DFT results

MoScCa3O6 [No. 167] / r2SCAN / shear modulus: 58 GPa / Young's modulus: 151 GPa
ScMg2N2H [No. 164] / r2SCAN / shear modulus: 63 GPa / Young's modulus: 157 GPa
vanadyl molybdate (VMoO5) [No. 31] / r²SCAN+rVV10 / shear modulus: 49 GPa / Young's modulus: 129 GPa
GaMn2ThGe [No. 107] / r2SCAN / shear modulus: 61 GPa / Young's modulus: 150 GPa
Zn3LiSb5 [No. 215] / r²SCAN+D4 / shear modulus: 20 GPa / Young's modulus: 53 GPa
RhSrAs [No. 198], no spin / r²SCAN+rVV10 / shear modulus: 20 GPa / Young's modulus: 55.8 GPa
FeMnNb4Ge [No. 10] / r2SCAN / shear modulus: 99 GPa / Young's modulus: 250 GPa
ferric oxychloride (FeOCl) [No. 29] / r²SCAN+U / shear modulus: 9 GPa / Young's modulus: 21 GPa
FeCa3O4 [No. 47] / r2SCAN / shear modulus: 69 GPa / Young's modulus: 173 GPa
BeAl2O4 [Pnma] / r2SCAN / shear modulus: 165 GPa / Young's modulus: 402 GPa [experimental value: shear modulus 160 GPa (chrysoberyl, single crystal, 298 K, isotropic average), Young's modulus 446 GPa]
Mn7Mo2Ti4 [No. 166] / PBEsol / shear modulus: 73 GPa / Young's modulus: 199 GPa
calcium ferrite (CaFe2O4) [No. 166] / r2SCAN / shear modulus: 50 GPa / Young's modulus: 135 GPa
HfNb3BiS [P4mm] / r2SCAN / shear modulus: 56 GPa / Young's modulus: 141 GPa
BiGa8As6N [No. 216] / r2SCAN / shear modulus: 36 GPa / Young's modulus: 93 GPa
Co2Mn2VO10P [No. 5] / r²SCAN+U / shear modulus: 60 GPa / Young's modulus: 156 GPa
GaFeBaO4 [No. 36] / r2SCAN / shear modulus: 34 GPa / Young's modulus: 88 GPa